Simulation summary

According to SevenNet-l3i5 (machine-learned potential), ScN [No. 186] (on the lattice of GaN) has a stiffness matrix element C11 of 461.0 GPa, a stiffness matrix element C12 of 382.2 GPa, a stiffness matrix element C13 of 373.2 GPa, a stiffness matrix element C33 of 235.6 GPa and a stiffness matrix element C44 of 34.82 GPa.

According to PET-OMat-S (machine-learned potential), Ga2TeS [R-3m] has a stiffness matrix element C11 of 66.83 GPa, a stiffness matrix element C12 of 42.19 GPa, a stiffness matrix element C13 of 43.68 GPa, a stiffness matrix element C33 of 68.87 GPa and a stiffness matrix element C44 of 9.95 GPa.

According to MACE-MPA-0 (machine-learned potential), AuFeC2O6 [R-3] (remark: not the ground state; doubtful: it relaxed to a cell whose proportions differ from the given one's by over 8%) has a stiffness matrix element C11 of 156.1 GPa, a stiffness matrix element C12 of 89.74 GPa, a stiffness matrix element C13 of 78.64 GPa, a stiffness matrix element C33 of 98.42 GPa and a stiffness matrix element C44 of -3.80 GPa.

At the PET-OMat-S (machine-learned potential) level, SbGaN₂ [No. 115] (remark: doubtful: the cell is unstable against strain in DFT) shows a stiffness matrix element C11 of 124.4 GPa, a stiffness matrix element C12 of 59.09 GPa, a stiffness matrix element C13 of 98.20 GPa, a stiffness matrix element C33 of 207.6 GPa and a stiffness matrix element C44 of -209.5 GPa.

According to PBEsol, cubic Ag2O [Pn-3m] has a stiffness matrix element C11 of 89.38 GPa, a stiffness matrix element C12 of 87.24 GPa and a stiffness matrix element C44 of -2.11 GPa.

According to PET-OMAD-S (machine-learned potential), SnPbLi₂Te₄ [No. 82] has a stiffness matrix element C11 of 24.42 GPa, a stiffness matrix element C12 of 19.20 GPa, a stiffness matrix element C13 of 20.32 GPa, a stiffness matrix element C33 of 29.63 GPa and a stiffness matrix element C44 of -4.71 GPa.

According to PBEsol, SnPdAu₂ [No. 187] (remark: doubtful: the cell is unstable against strain in DFT) has a stiffness matrix element C11 of 101.6 GPa, a stiffness matrix element C12 of 126.1 GPa, a stiffness matrix element C13 of 107.2 GPa, a stiffness matrix element C33 of 156.5 GPa and a stiffness matrix element C44 of 31.54 GPa.

According to SevenNet-l3i5 (machine-learned potential), Al₂PtRh [No. 123] has a stiffness matrix element C11 of 168.0 GPa, a stiffness matrix element C12 of 206.7 GPa, a stiffness matrix element C13 of 177.0 GPa, a stiffness matrix element C33 of 214.2 GPa and a stiffness matrix element C44 of 54.09 GPa.